DFT results

| compound | symmetry | method | remark | volume per atom [Å³/atom] |
|---|---|---|---|---|
| tetragonal AuLu$_{2}$O$_{2}$ | #139 | MACE-MPA-0 (machine-learned potential) | doubtful: it relaxed to a cell whose proportions differ from the given one's by over 8% | 17.5 |